When NaSc2Ti4Nb4N11 (P63mc, No. 186) is calculated with r²SCAN, the mass per unit volume is 5.98 g/cc, the energy relative to competing phases is 18 meV per atom, the cohesive energy per atom is 6.51 eV atom⁻¹ and the total density of states (TDOS) at EF is 0.19 per eV per atom. When CsNaCa2Re2O10 (P4/nmm, No. 129) is calculated with GGA-PBEsol, the mass per unit volume is 4.50 g/cc and the energy relative to competing phases is 5 meV per atom. When Mg2HfZrN4 (R-3m) is calculated with r²SCAN, the mass per unit volume is 6.85 g/cc, the energy relative to competing phases is 13 meV per atom and the cohesive energy per atom is 5.96 eV atom⁻¹. We ran r²SCAN on Hf2Si3S (Cmcm, No. 63) and found that its mass per unit volume is 7.96 g/cc, its energy relative to competing phases is 16 meV per atom, its cohesive energy per atom is 5.85 eV atom⁻¹ and its total density of states (TDOS) at EF is 0.18 per eV per atom. We ran r²SCAN on Ca(OH)2 (P-3m1) and found that its mass per unit volume is 2.29 g/cc, its energy relative to competing phases is -43 meV per atom and its cohesive energy per atom is 4.50 eV atom⁻¹. When it is measured, the density is 2.24 g/cm³ (293 K) and the cohesive energy is 2097.9 kJ/mol (298 K, enthalpy of atomisation at 298.15 K). We ran r²SCAN on Rb3Ca2SbO6 (C2/m, No. 12) and found that its mass per unit volume is 4.73 g/cc, its energy relative to competing phases is 7 meV per atom and its cohesive energy per atom is 4.35 eV atom⁻¹. We ran r²SCAN on the potassium chromium sulfide KCr20S32 (C2/m, No. 12) and found that its mass per unit volume is 3.20 g/cc, its energy relative to competing phases is 50 meV per atom, its cohesive energy per atom is 4.11 eV atom⁻¹ and its total density of states (TDOS) at EF is 0.32 per eV per atom. We ran r2SCAN+rVV10 on the rubidium scandium telluride RbScTe2 (P63/mmc, No. 194) and found that its mass per unit volume is 4.74 g/cc, its energy relative to competing phases is -54 meV per atom and its cohesive energy per atom is 3.97 eV atom⁻¹. When marcasite-type ruthenium diphosphide (Pnnm, No. 58) is calculated with r²SCAN, the mass per unit volume is 6.19 g/cc, the energy relative to competing phases is -76 meV per atom and the cohesive energy per atom is 5.05 eV atom⁻¹. Measurements on RuP2 (Pnnm) find a density of 6.256 g/cm³ (loellingite, 298 K). When Na2La2Ti2GeO10 (I4/mmm) is calculated with r²SCAN, the mass per unit volume is 5.23 g/cc, the energy relative to competing phases is 19 meV per atom and the cohesive energy per atom is 6.07 eV atom⁻¹. When the cesium lanthanum tantalum oxide CsLaTa2O7 (Pmc21, No. 26) is calculated with r²SCAN, the mass per unit volume is 7.17 g/cc, the energy relative to competing phases is -2 meV per atom and the cohesive energy per atom is 6.89 eV atom⁻¹. When intermetallic Pr2IrAg (P21/m, No. 11) is calculated with r²SCAN, the mass per unit volume is 9.36 g/cc, the energy relative to competing phases is -25 meV per atom and the total density of states (TDOS) at EF is 0.61 per eV per atom. We ran r2SCAN+U on MgNiSiO4 (Pnma, No. 62) and found that its mass per unit volume is 4.04 g/cc and its energy relative to competing phases is -13 meV per atom. When the rubidium actinium gold sulfide Rb3Ac2AuS4 (P21/c, No. 14) is calculated with r²SCAN, the mass per unit volume is 4.98 g/cc, the energy relative to competing phases is 23 meV per atom and the cohesive energy per atom is 4.23 eV atom⁻¹. When the cobalt nickel iridium antimonide Co3Ni8IrSb12 (P-31m, No. 162) is calculated with r²SCAN, the mass per unit volume is 9.24 g/cc, the cohesive energy per atom is 3.91 eV atom⁻¹ and the total density of states (TDOS) at EF is 0.52 per eV per atom. We ran r2SCAN+rVV10 on Na2Sr3LaCuZn4Si5 (R3m) and found that its mass per unit volume is 4.23 g/cc, its energy relative to competing phases is 45 meV per atom and its total density of states (TDOS) at EF is 0.22 per eV per atom.